amorphous Al2O3 with 7.2 OH per nm², carrying the product of O-H* + Ru(tmm)(CO)3 → O-Ru(CO)3(tmm·H)*, H2 adsorbed, 1.11 nm² cell | transition-state theory on HSE06-D3(BJ)//r²SCAN+rVV10 (remark: not checked against measurements; one patch of a glass that a learned potential made; the precursor's own reaction is doubtful; the slab has a lower form) | k_B T² d ln k_des/dT for molecular desorption at 250 °C: 0.05 eV | log10 of the rate coefficient for molecular desorption in s⁻¹ at 150 °C: 12.4 | log10 of the rate coefficient for molecular desorption in s⁻¹ at 250 °C: 12.6 | log10 of the rate coefficient for molecular desorption in s⁻¹ at 350 °C: 12.7 | log10 of the rate coefficient for molecular desorption in s⁻¹ at 450 °C: 12.7
clean (0001) surface of ruthenium, (benzene)(1,3-cyclohexadiene)ruthenium adsorbed on a full inhibitor layer of butanethiol (bound by BuSH → C4H9S* + ½ H2; 5.7 per nm²), less one molecule per cell,, cell footprint 1.57 nm² | transition-state theory on r²SCAN+rVV10 (remark: not checked against measurements; with estimated vibrations) | k_B T² d ln k_des/dT for molecular desorption at 250 °C: 0.55 eV | log₁₀ of the Arrhenius prefactor for desorption of the intact molecule, in s⁻¹, at 250 °C: 17.9 | log10 of the rate coefficient for molecular desorption in s⁻¹ at 150 °C: 11.4 | log10 of the rate coefficient for molecular desorption in s⁻¹ at 250 °C: 12.6
amorphous SiO2 with 4.1 OH per nm², butylamine adsorbed, 1.45 nm² cell | transition-state theory on HSE06-D3(BJ)//r²SCAN+rVV10 (remark: not checked against measurements; one patch of a glass that a learned potential made; the slab has a lower form) | k_B T² d ln k_des/dT for molecular desorption at 250 °C: 1.30 eV | log10 of the rate coefficient for molecular desorption in s⁻¹ at 150 °C: 2.9 | log10 of the rate coefficient for molecular desorption in s⁻¹ at 250 °C: 5.8 | log10 of the rate coefficient for molecular desorption in s⁻¹ at 350 °C: 7.8 | log10 of the rate coefficient for molecular desorption in s⁻¹ at 450 °C: 9.2
NH2/NH-terminated amorphous Si3N4 (4.3 NH2/nm², 4.3 NH/nm²), bis(ethylcyclopentadienyl)ruthenium adsorbed on a full inhibitor layer of acetylacetone (enol) (bound by Hacac + NH2* → C5H7O2* + NH3; 3.4 per nm²), less one molecule per cell,, cell footprint 1.16 nm² | transition-state theory on ωB97M-V//r²SCAN+rVV10 (remark: not checked against measurements; one patch of a glass that a learned potential made; the slab has a lower form; with estimated vibrations) | k_B T² d ln k_des/dT for molecular desorption at 250 °C: 0.83 eV | log10 of the rate coefficient for molecular desorption in s⁻¹ at 150 °C: 8.4 | log10 of the rate coefficient for molecular desorption in s⁻¹ at 250 °C: 10.3 | log10 of the rate coefficient for molecular desorption in s⁻¹ at 350 °C: 11.5
a-HfO2 (6.7 OH/nm²), ethanol adsorbed, cell footprint 1.19 nm² | transition-state theory on HSE06-D3(BJ)//r²SCAN+rVV10 (remark: not checked against measurements; one patch of a glass that a learned potential made) | k_B T² d ln k_des/dT for molecular desorption at 250 °C: 1.06 eV | log10 of the rate coefficient for molecular desorption in s⁻¹ at 150 °C: 4.9 | log10 of the rate coefficient for molecular desorption in s⁻¹ at 250 °C: 7.3 | log10 of the rate coefficient for molecular desorption in s⁻¹ at 350 °C: 9.0 | log10 of the rate coefficient for molecular desorption in s⁻¹ at 450 °C: 10.1
clean (110) surface of tungsten, bis(ethylcyclopentadienyl)ruthenium adsorbed on a full inhibitor layer of bis(dimethylamino)dimethylsilane (bound by SiMe2(NMe2)2 → SiC4H12N* + C2H6N*; 1.3 per nm²), less one molecule per cell,, cell footprint 1.48 nm² | transition-state theory on r²SCAN+rVV10 (remark: not checked against measurements; with estimated vibrations) | k_B T² d ln k_des/dT for molecular desorption at 250 °C: 3.51 eV | log₁₀ of the Arrhenius prefactor for desorption of the intact molecule, in s⁻¹, at 250 °C: 18.7 | log10 of the rate coefficient for molecular desorption in s⁻¹ at 150 °C: -23.2 | log10 of the rate coefficient for molecular desorption in s⁻¹ at 250 °C: -15.1 | log10 of the rate coefficient for molecular desorption in s⁻¹ at 350 °C: -9.7
bare (100) face of TiN, acetone adsorbed, cell footprint 1.16 nm² | transition-state theory on optB88-vdW//r²SCAN+rVV10 (remark: not checked against measurements) | k_B T² d ln k_des/dT for molecular desorption at 250 °C: 1.10 eV | log10 of the rate coefficient for molecular desorption in s⁻¹ at 150 °C: 5.8 | log10 of the rate coefficient for molecular desorption in s⁻¹ at 250 °C: 8.3 | log10 of the rate coefficient for molecular desorption in s⁻¹ at 350 °C: 10.0 | log10 of the rate coefficient for molecular desorption in s⁻¹ at 450 °C: 11.2
clean (111) surface of copper, bis(cyclopentadienyl)ruthenium adsorbed on a full inhibitor layer of aniline (bound by aniline → C6H6N* + ½ H2; 5.4 per nm²), cell footprint 1.48 nm² | transition-state theory on r²SCAN+rVV10 (remark: not checked against measurements; with estimated vibrations) | k_B T² d ln k_des/dT for molecular desorption at 250 °C: 0.35 eV | log₁₀ of the Arrhenius prefactor for desorption of the intact molecule, in s⁻¹, at 250 °C: 16.3 | log10 of the rate coefficient for molecular desorption in s⁻¹ at 150 °C: 12.2 | log10 of the rate coefficient for molecular desorption in s⁻¹ at 250 °C: 13.0
native copper oxide modeled as Cu2O(100) with 5.6 bridging OH nm⁻², bis(ethylcyclopentadienyl)ruthenium adsorbed on a full inhibitor layer of butylphosphonic acid (bound by BuPO3H2 + OH* → PC4H10O3* + H2O; 5.6 per nm²), less one molecule per cell,, cell footprint 1.43 nm² | transition-state theory on HSE06-D3(BJ)//r²SCAN+rVV10 (remark: not checked against measurements; the reference layer relaxed to a lower form; with estimated vibrations) | k_B T² d ln k_des/dT for molecular desorption at 250 °C: 0.59 eV | log10 of the rate coefficient for molecular desorption in s⁻¹ at 150 °C: 11.1 | log10 of the rate coefficient for molecular desorption in s⁻¹ at 250 °C: 12.5